Computed values

AlGa3AsSb3 (space group Pmm2, #25), +2.4% (100) biaxial strain by GGA-PBEsol (remark: without LO-TO splitting) => highest optical phonon frequency at Γ 318 cm-1